Simulation summary

Formula, Case, Functional, Remark, Barrier ZPE correction (referenced to the adsorbed initial state) [eV], ZPE correction to the transition-state energy relative to the separated reactants [eV], Change in zero-point energy on co-adsorption of the two molecules before they react [eV], ΔZPE of reaction (isolated reactants to isolated products) [eV]
non-crystalline SiO2 with free OH at an areal density of 1.4 nm⁻², "etch step (*O)SiF3 + HF(g) + HF(g) → *OH + HF(g) + SiF4(g) (HF breaking the last Si-O back bond, with a second HF as the proton's relay; once the site has reacted with 2 HF), reacting Si initially has nearest neighbors F at 1.56, 1.57 and 1.58 Å and O at 1.59 Å and loses its bond to the one at 1.59 Å, 1.45 nm² cell", r2SCAN+rVV10, "one patch of a glass that a learned potential made; one site of one small amorphous model; the surface is metastable, as it has a lower form", -0.07, 0.08, 0.15, 0.05